Simulation summary

DFT-PBEsol run on ZrNi2Sb2 (I4/mmm) finished: cell volume per atom = 17.8 Å³ per atom